- PdCo3Si8 [Cmmm], neutral N interstitial, 24-atom cell, from the pure elements: MACE-MPA-0 (machine-learned potential) E_f 0.37 eV